First-principles data

DFT (PBEsol) run on InSnNi2 (P4/mmm) finished: lowest optical phonon at the zone centre (negative if imaginary) = 38.69 cm⁻¹
B3LYP run on rutile germanium oxide (P4_2/mnm), sheared by +6.75% between the [001] and [110] axes finished: lowest optical phonon at the zone centre (negative if imaginary) = 173.9 cm⁻¹